formula, space group, functional, average volume per atom [Å3/atom]
BaTl2In2, I4/mmm, DFT (r2SCAN), 31.8
HgPtSeS, Cm, hybrid DFT (HSE06), 25.4
MgB2O4, R-3, DFT (r2SCAN), 8.3
Cu2AuVSe4, P-42m, DFT (r2SCAN), 23.4